HSE06 gives a neutral Al-on-Ag antisite in NiAgCu4Al2 (R3m) (32-atom cell, from the pure elements) (remark: doubtful: it includes the strain energy of another functional's geometry) a formation energy E_f of -0.62 eV.

LDA predicts that the VMn2Co (110) surface (Fm-3m) (4.0 Å film) (remark: doubtful) has a DOS near E_F (about ±0.2 eV) of 1.280 states/eV per atom, a spin polarisation near the Fermi level of -44.34 % and a largest atomic spin magnetic moment of 2.821 μ_B.